Q: What does harmonic transition-state theory on RPBE//rev-vdW-DF2 give for the reaction Rh(MeCp)(chd)* → Rh(MeCp)* + chd* on Rh(111) precovered with 7.6 O per nm² (1.57 nm² cell, chd: 1,3-cyclohexadiene) (remark: the layer has a lower arrangement that the search missed; the search may have missed a lower arrangement of the layer; any barrier to entering the layer is left out; DFT didn't follow the whole path; may be too fast, as any rise to the separated fragments isn't counted)?
A: The log10 of the reactive sticking probability at 300 °C, assuming no blocking by the layer is -18.7.

Task: estimate the rev-vdW-DF2 result for the net reaction PtF6(gas) + 3 SiH4(gas) → Pt(solid) + 3 SiF2(gas) + 6 H2(gas) (remark: this method missed its lab check, putting depositions too far uphill).
Answer: ΔE_rxn (electronic) -11.86 eV, ΔG at 200 °C with each gas at 1 bar -15.33 eV, ΔG at 300 °C with each gas at 1 bar -15.99 eV and ΔG at 400 °C with each gas at 1 bar -16.65 eV

Q: What does r2SCAN+rVV10 give for diamond(111), with one H on each top C atom, after replacing 18.3 H per nm² by Cl (0.88 nm² supercell) (remark: a rebuilt layer, which a real surface needn't reach; from a provisional projection)?
A: The average back-bond ICOHP to C before surface modification (bonds that stay intact, surface C that receives 1 added Cl) is -10.67 eV and the average back-bond ICOHP to C after surface modification (unbroken bonds, surface C with 1 added Cl) is -10.72 eV.

Q: What does optB86b-vdW give for a bilayer of GaSe-type GaInS2 (S-Ga-In-S from the bottom) on PtSe2 in AbC BccB stacking (sites lettered from the bottom, anions in capitals, strained to a common lattice) (remark: not checked against measurements)?
A: The electrostatic potential offset between vacuum plateaus (top minus bottom) is -324.8 mV, the interlayer C-mode frequency (rigid-layer approximation) is 13.3 cm-1 and the interlayer breathing mode of rigid layers is 27.1 cm-1.

Q: What does RPBE give for P diffusion along the coincidence interface of Rh(111) with N-terminated WC-type TaN(0001) (matched at 16:13 surface cells, rotated by 13.9°, TaN strained by 1.5% and 1.5%) (remark: the same calculation in r2SCAN missed its lab check; an idealized interface)?
A: The solute segregation energy from the preferred site in bulk rhodium (negative for binding) is -1.13 eV.

Task: estimate the HISS result for the (W_Hf–Si_Hf) defect complex in baddeleyite-type HfO2 (N↑ − N↓ equivalent to 1 μB at q = -1 and 2 μB at q = -2, higher-lying local minimum at q = -1) (remark: may be a broken-symmetry spin state; a lower electronic state was found; such barriers missed their lab check, and real ones can be far lower).
Answer: classical electron-capture energy barrier from the crossing of the configuration-coordinate curves, initial charge -1 0.03 eV and Marcus barrier height for electron trapping at the defect with charge -1 0.02 eV

Task: estimate the HSEsol result for Mg on Al's site next to interstitial H in rhombohedral LaAlO3 (R-3c) (in its lowest form at each charge) (remark: rough, as the host's stress is far from linear; not checked against measurements).
Answer: pressure coefficient of the energy separation from the VBM up to the (0/-2) level 15 meV/GPa and d(E_C − E_T)/dp, 0/-2 level -26 meV/GPa

Task: estimate the r2SCAN meta-GGA result for a Zn atom (bonded to 4 O; 3.23 Å from the defect) at an O vacancy (charge 0; the missing O was bonded to 1 Ga and 3 Zn; nearest metals Ga at 1.4 Å, Zn at 1.6 Å, Zn at 2.2 Å, Zn at 2.3 Å and Zn at 3.2 Å) in amorphous Ga-Zn oxide (Ga:Zn = 1:2) (remark: such values missed their lab check; a learned potential made the glass).
Answer: ⁶⁷Zn quadrupolar coupling constant C_Q 14.2 MHz and EFG asymmetry parameter η 0.51